Calculated properties

Stillinger-Weber (force field) gives Cd$_2$Zn$_4$STe$_5$ in Cm, no. 8 a Hill-averaged shear modulus G$_H$ of 23.25 GPa, a Young's modulus (Voigt–Reuss–Hill average) of 60.96 GPa, a polycrystalline Poisson's ratio ν (Hill average) of 0.311, a polycrystalline P-wave velocity of 3.892 km s⁻¹, a transverse wave speed c$_T$ in a polycrystalline solid of 2.039 km s⁻¹ and a Debye temperature from elastic constants of 222.0 K.
hybrid DFT (HSE06) gives a (001) thin film of ScZr$_2$Fe (~8 Å thick, indexed on the ordered crystal's axes, outermost Fe replaced by Mn) an electronic DOS in a window of about ±0.2 eV centered on the Fermi energy of 0.846 states/eV per atom.
DFT (LDA) predicts that NiAs-type IrSn has an electronic DOS in a window of about ±0.4 eV centered on the Fermi energy of 0.443 states/eV per atom.
DFT-PBEsol gives ZrPdAg (110) in I4mm, no. 107 (9.8-Å-thick slab) an electronic DOS in a window of about ±0.2 eV centered on the Fermi energy of 0.613 states/eV per atom.
BEEF-vdW gives a (11-20) thin film of ordered Ga$_{0.75}$Al$_{0.25}$P$_{0.25}$Sb$_{0.75}$ (~8 Å thick, indexed on the ordered crystal's axes, outermost Sb replaced by As) an electron affinity χ of 4.16 eV.
r2SCAN+SOC predicts that cadmium at the zinc position in FeZn$_2$Al$_6$ in P31m, no. 157 (1 of 12 replaced) has an electronic DOS in a window of about ±0.4 eV centered on the Fermi energy of 0.381 states/eV per atom.
r2SCAN+D3(BJ)+SOC gives nitrogen at the carbon position in Nb$_3$Al$_2$C in P4$_1$32, no. 213 (1 of 4 replaced) a computed energy separation between the highest filled and lowest empty states of 0.000 eV.
rev-vdW-DF2 predicts that Mg$_2$Sc$_3$Pd$_4$ (10-10) in P-3m1, no. 164 (7.9-Å-thick slab) has a WF of 3.60 eV.
mBEEF predicts that a neutral missing oxygen atom (site 2 of 6) in Ca$_2$AgTeO$_6$ in P1, no. 1 (periodic cell with 30 atoms) has an electronic DOS in a window of about ±0.4 eV centered on the Fermi energy of 0.139 states/eV per atom.
DFT (r2SCAN) predicts that a neutral Hg vacancy in BaHgSnS4 in Ama2 (28-atom cell, from the pure elements) has a defect formation energy of 3.16 eV.
hybrid DFT (HSE06) gives Al substituting for Ge in Ti2Ge in I4/mcm (1 in 8) an electronic DOS in a window of about ±0.4 eV centered on the Fermi energy of 0.409 states/eV per atom.
DFT-PBEsol gives BeHgS$_2$ (11-20) in R3m, no. 160 (9.3-Å-thick slab) a surface energy of 0.16 J/m^2.